{"formula": "Rb3YF6", "sg": "Fm-3m", "xc": "the Bethe-Salpeter equation for an X-ray absorption spectrum (on r2SCAN's bands)", "X-ray absorption cross section at the first maximum of the fluorine K edge from the Bethe–Salpeter equation [Mb]": 2.24}
{"formula": "matlockite-type BaClF", "sg": "P4/nmm", "xc": "the Bethe-Salpeter equation for an X-ray absorption spectrum (on r2SCAN's bands)", "X-ray absorption cross section at the first maximum of the fluorine K edge from the Bethe–Salpeter equation [Mb]": 2.35}
{"formula": "SrHF3", "sg": "Pnma", "xc": "the Bethe-Salpeter equation for an X-ray absorption spectrum (on r2SCAN's bands)", "X-ray absorption cross section at the first maximum of the fluorine K edge from the Bethe–Salpeter equation [Mb]": 0.46}
{"formula": "alpha-CsHF2", "sg": "I4/mcm", "xc": "the Bethe-Salpeter equation for an X-ray absorption spectrum (on r2SCAN's bands)", "X-ray absorption cross section at the first maximum of the fluorine K edge from the Bethe–Salpeter equation [Mb]": 1.41}